Simulation summary

r2SCAN+rVV10 with HSE06 band edges predicts that a Hg antisite on the Ba site (HgBa) in barium mercury selenide (BaHgSe2) [No. 26] (2a site at (0, 0.39, 0.32)) has a (2+/0) thermodynamic transition level above the valence band edge of 0.01 eV, a (2+/0) thermodynamic transition level below the conduction band edge of 1.56 eV, an acceptor ionization energy (0/1−) of 1.36 eV, a (0/1−) thermodynamic transition level below the conduction band edge of 0.20 eV, a (1−/2−) thermodynamic transition level above the valence band edge of 1.37 eV and a (1−/2−) thermodynamic transition level below the conduction band edge of 0.20 eV.
PBE0 gives Na incorporated on the Mg sublattice neighboring Na incorporated on the Mg sublattice (NaMg–NaMg) in magnesium oxide (MgO) an acceptor ionization energy (0/1−) of 0.92 eV and a (1−/2−) thermodynamic transition level above the valence band edge of 1.37 eV.
DFT-HSE06 gives Ni on Mg's site in Mg3CdTe4 [P-43m] an acceptor ionization energy (0/1−) of 1.70 eV and a (0/1−) thermodynamic transition level below the conduction band edge of 1.06 eV.
DFT-HSE06 predicts that interstitial Y in Y3O4Br [Cmcm] has a (3+/2+) thermodynamic transition level above the valence band edge of 4.37 eV, a (3+/2+) thermodynamic transition level below the conduction band edge of 1.41 eV, a (2+/1+) thermodynamic transition level above the valence band edge of 4.63 eV, a (2+/1+) thermodynamic transition level below the conduction band edge of 1.15 eV, a (1+/0) thermodynamic transition level above the valence band edge of 5.57 eV and a donor ionization energy (1+/0) of 0.20 eV.
DFT-HSE06 predicts that a Ga antisite on the Sn site (GaSn) in gallium tin sulfide (Ga4SnS7) [No. 7] has a (1+/1−) thermodynamic transition level above the valence band edge of 1.55 eV and a (1+/1−) thermodynamic transition level below the conduction band edge of 1.69 eV.
r2SCAN with HSE06 band edges predicts that Zr on Mg's site in MgZrN2 [I41/amd] (remark: further charges may be stable; Its formation energy is below zero at every Fermi level, so either the crystal takes up this defect in bulk, or a competing phase that would limit it isn't listed) has a (2+/1+) thermodynamic transition level above the valence band edge of 1.59 eV, a (2+/1+) thermodynamic transition level below the conduction band edge of 0.01 eV, a (1+/0) thermodynamic transition level above the valence band edge of 1.59 eV and a donor ionization energy (1+/0) of 0.00 eV.
r2SCAN with HSE06 band edges predicts that F incorporated on the O sublattice (FO) in double perovskite Ba2YSbO6 [No. 225] has a (1+/1−) thermodynamic transition level above the valence band edge of 4.16 eV and a (1+/1−) thermodynamic transition level below the conduction band edge of 1.56 eV.
DFT-HSE06 gives H in an interstitial position (H_i) in barium aluminum fluoride (Ba3AlF9) [No. 62] a (1+/1−) thermodynamic transition level above the valence band edge of 5.95 eV and a (1+/1−) thermodynamic transition level below the conduction band edge of 3.00 eV.